The (10-10) surface of KCrS2 in P-3m1 (6.2 Å film) was studied in MACE-MPA-0 (machine-learned potential), where its surface energy γ equals 0.38 J m⁻².

Within LDA, MoCuAl4 in P4/mmm is found to have a D(E) averaged from about 0.4 eV below to about 0.4 eV above EF of 0.489 states/eV per atom.

Within r²SCAN, Sb substituting for P (next to 3 Ru and 6 Zr) in ZrRuP in P31m (1 in 9) is found to have an energy of substitution of 2.20 eV.

Within r²SCAN, Pb2CGe in R3m is found to have a ΔEf of 0.96 eV atom⁻¹.

The (001) surface of Ti3Rh in Cmcm (13.1 Å film) was studied in r2SCAN+SOC (remark: doubtful: it includes the strain energy of another functional's geometry), where its surface energy γ equals 2.19 J m⁻².

A neutral titanium antisite on the germanium site (Ti_{Ge}) (4-fold site) in La2TiIr4Ge3 in P-4m2 (periodic cell with 30 atoms) was studied in r2SCAN+SOC (remark: doubtful: the average over energy may be far from the value at the Fermi level itself, and can even change the other way), where its D(E) averaged from about 0.4 eV below to about 0.4 eV above EF equals 0.600 states/eV per atom.

An arsenic-for-tellurium substitution (As_{Te}) in Hg3Se2Te in Cc (1 in every 6 substituted) was studied in r2SCAN+D4, where its calculated energy of the lowest unoccupied state relative to the highest occupied state equals 0.000 eV.

A neutral iridium antisite on the zinc site (Ir_{Zn}) (next to 10 Zn) in LaIrZn11 in P-1 (periodic cell with 26 atoms) was studied in HSE06, where its D(E) averaged from about 0.4 eV below to about 0.4 eV above EF equals 0.326 states/eV per atom.